Calculations on V_O in ZnO (charge +1, spin 1/2, about C3v symmetry, nucleus: Zn with 4 O at 1.96 to 2.01 Å, 5.26 Å from the atom with the most spin, mean of 3 alike) with DD-PBE0 on HSE06 geometries (remark: this charge is never the stable one) yield a quadrupole coupling constant of ⁶⁷Zn of 8.00 MHz and a spin density integrated over the atom's Voronoi cell of 0.002 electrons.